First-principles data

MgCd3SeTe3 [Amm2] / hybrid DFT (HSE06) / formation energy: -0.7 eV per atom
CaSnBi2O8 [Immm] / MACE-MPA-0+D3(BJ) (machine-learned potential) / formation energy: -1.6 eV per atom
Ru3Ir [Pmm2] / DFT (r2SCAN) / formation energy: 0.0 eV per atom
K6Na6BiSb3 [Cm] / WC (remark: doubtful: it includes the strain energy of another functional's geometry) / formation energy: -0.5 eV per atom
Co3Pd [Pmmn] / hybrid DFT (HSE06) / formation energy: -0.2 eV per atom
Ru7Ni3 [C2/m] / SevenNet-l3i5 (machine-learned potential) / formation energy: 0.1 eV per atom
C10H6As4Te4 [Fmmm] / DFT (LDA) (remark: doubtful: it includes the strain energy of another functional's geometry) / formation energy: 0.5 eV per atom
Mg8SnSi3O16 [Pm] / SevenNet-l3i5 (machine-learned potential) / formation energy: -2.6 eV per atom
In3GaAl2P6 [C222] / AM05 (remark: doubtful: it includes the strain energy of another functional's geometry) / formation energy: -0.3 eV per atom
Ca2Pd2InSn3 [Cm] / PET-OMat-S (machine-learned potential) / formation energy: -0.7 eV per atom
TaPtS2Se2 [Pm] / vdW-DF-cx (remark: doubtful: it includes the strain energy of another functional's geometry) / formation energy: -0.6 eV per atom
Zr2Ta2CN3 [Imm2] / hybrid DFT (HSE06) (remark: doubtful: it includes the strain energy of another functional's geometry) / formation energy: -1.0 eV per atom
Hf4C3N [Cmmm] / rSCAN (remark: doubtful: it includes the strain energy of another functional's geometry) / formation energy: -1.5 eV per atom
Ti4SnS10 [C2/m] / DFT (LDA) (remark: doubtful: it includes the strain energy of another functional's geometry) / formation energy: -1.3 eV per atom
Ag8In3Sn [R3m] / DFT (PBEsol) / formation energy: 0.0 eV per atom
Na2TlBr3 [Immm] / PET-OMat-S (machine-learned potential) / formation energy: -1.4 eV per atom
TiNiCo2 [P4/mmm] / LAK (remark: doubtful: it includes the strain energy of another functional's geometry) / formation energy: -0.2 eV per atom
InSc2CSn [P4/mmm] / vdW-DF (remark: doubtful: it includes the strain energy of another functional's geometry) / formation energy: -0.3 eV per atom
TiCrIrZn [F-43m] / PET-OMat-S (machine-learned potential) / formation energy: -0.4 eV per atom
Ti3Nb3C4 [P3m1] / DFT (PBEsol) / formation energy: -0.6 eV per atom
Ba2SnAs2 [Immm] / RPA@r2SCAN / formation energy: -1.0 eV per atom
Ni7Pt2 [P-31m] / GAM / formation energy: 0.0 eV per atom
MoPd5 [P-62m] / SevenNet-l3i5 (machine-learned potential) / formation energy: -0.1 eV per atom
TiTa2Si2 [P4/mbm] / r2SCAN-L / formation energy: -0.6 eV per atom
CuAlF4 [P-43m] / DFT (r2SCAN) / formation energy: -2.8 eV per atom
Mn2GeAl [P4/mmm] / DFT (LDA) / formation energy: -0.1 eV per atom
Cs2PdTe2 [Immm] / OFR2 (remark: doubtful: it includes the strain energy of another functional's geometry) / formation energy: -0.9 eV per atom
Eu4MgZn3Ge4 [Imm2] / DFT (r2SCAN) (remark: doubtful: it includes the strain energy of another functional's geometry) / formation energy: -0.6 eV per atom
YTaN2O [Fmmm] / SCAN (remark: doubtful: it includes the strain energy of another functional's geometry) / formation energy: -2.2 eV per atom
Nb3Co4Ge4 [Immm] / DFT (r2SCAN) / formation energy: -0.3 eV per atom
V2FeGaN [P4/mmm] / DFT (r2SCAN) / formation energy: -0.5 eV per atom
Zr8Ir5RhCo2 [Cm] / DFT (PBEsol) / formation energy: -0.7 eV per atom